DFT results

DFT-PBEsol run on LiPtIn2 (Fm-3m) finished: D(E) averaged from about 0.2 eV below to about 0.2 eV above E_F = 0.251 states/eV per atom, avg. Fermi velocity v_F = 10.83 10⁵ m/s, G_Hill = 35.45 GPa, Hill-averaged Young's modulus = 95.05 GPa, elastic tensor component C11 = 119.4 GPa, elastic tensor component C12 = 89.52 GPa
DFT-HSE06 run on PtAu₂ (C2/m) finished: D(E) averaged from about 0.2 eV below to about 0.2 eV above E_F = 0.340 states/eV per atom
PBEsol+SOC run on TaVIr₂ (I4̄m2), in the unit cell of TaCoIr₂ finished: D(E) averaged from about 0.2 eV below to about 0.2 eV above E_F = 0.871 states/eV per atom
rev-vdW-DF2 run on GaAl₂Ge (R3m) finished: D(E) averaged from about 0.2 eV below to about 0.2 eV above E_F = 0.285 states/eV per atom, avg. Fermi velocity v_F = 9.935 10⁵ m/s